Calculated properties

formula	space group	system	theory	theoretical band gap [eV]
monoclinic InGeS3	C2/m	-1% (001) biaxial strain	mBJ	1.5